formula & system & method & remark & result \\
\hline
amorphous SiO2 with 4.1 OH/nm² & reaction [C6H4N3]* + Ru(EtCp)2 → EtCp* + [C6H4N3]Ru(EtCp) (Ru(EtCp)2 = bis(ethylcyclopentadienyl)ruthenium) at a full inhibitor layer of benzotriazole (bound by benzotriazole + OH* → C6H4N3* + H2O; 2.1 per nm²), less one molecule per cell,, 1.45 nm² cell & optB88-vdW//r2SCAN+rVV10 & not checked against measurements; from a constrained structure, not a true saddle; one patch of a glass that a learned potential made; the reference layer relaxed to a lower form; the slab has a lower form & transition-state energy (relative to the separated reactants) 1.24 eV; activation barrier (from the adsorbed state) 2.40 eV \\
pristine Ru(0001) & reaction Ru(EtCp)2 → C14H17Ru* + H* (by C-H scission; Ru(EtCp)2 = bis(ethylcyclopentadienyl)ruthenium) at a full inhibitor layer of iodoethane (bound by EtI → C2H4* + I* + ½ H2; 2.5 per nm²), 1.57 nm² cell & rev-vdW-DF2//r2SCAN+rVV10 & not checked against measurements; the inhibitors move aside, over an unknown barrier & transition-state energy (relative to the separated reactants) 0.60 eV; activation barrier (from the adsorbed state) 1.40 eV; shift of the transition-state energy by the inhibitor (inhibited less uninhibited surface, each at its best site) 2.43 eV; reaction energy (from the separated reactants to the adsorbed products) 0.16 eV \\
β-Si3N4(0001) surface terminated with 6.0 OH nm⁻² and 6.0 NH nm⁻² & reaction O-H* + Hf(NMe2)4 → O-Hf(NMe2)3* + HNMe2 (Hf(NMe2)4 = tetrakis(dimethylamido)hafnium) at a full inhibitor layer of (dimethylamino)trimethylsilane (bound by SiMe3(NMe2) + H* → SiC3H9* + C2H7N; 2.0 per nm²), less one molecule per cell,, 1.50 nm² cell & ωB97M-V//r2SCAN+rVV10 & not checked against measurements; from a constrained structure, not a true saddle; the slab has a lower form & transition-state energy (relative to the separated reactants) -1.22 eV; activation barrier (from the adsorbed state) 0.19 eV; shift of the transition-state energy by the inhibitor (inhibited less uninhibited surface, each at its best site) -0.36 eV \\